Simulation summary

* Ru-Ir compound Ru2Ir (P-6m2): HSE06 formation energy from the elements -0.02 eV/atom
* Rh-In-Sn compound Rh2In2Sn (P-3m1), (0001)-plane biaxial strain: +1.5%: HSE06 lowest optical phonon frequency at Γ (imaginary shown as negative) 103.9 1/cm